Q: What does rev-vdW-DF2 give for N2 on the (0001) face of ruthenium precovered by 1,3-cyclohexadiene at 1.9 per nm² (1.59 nm² cell, chd: 1,3-cyclohexadiene) (remark: this method missed its lab check on clean surfaces; the clean surface's cell may differ in width)?
A: The ΔE_ads relative to the clean surface (positive = weaker adsorption) is -0.05 eV.